First-principles data

In the lab, BiI (C2/m) shows a formation enthalpy of -13.33 kcal/mol (298 K).
Task: estimate the r2SCAN+rVV10 result for β-BiI (C2/m, no. 12).
Answer: formation energy from the elements -0.33 eV/atom

Task: estimate the r2SCAN meta-GGA result for the lithium indium fluoride LiInF4 (I41/a, no. 88).
Answer: formation energy from the elements -2.95 eV/atom

Q: What does r2SCAN meta-GGA give for Dy2CdO4 (Fd-3m)?
A: The formation energy from the elements is -3.06 eV/atom.

Q: What does r2SCAN+rVV10 give for intermetallic VFeNi6 (P4/mmm, no. 123)?
A: The formation energy from the elements is -0.14 eV/atom.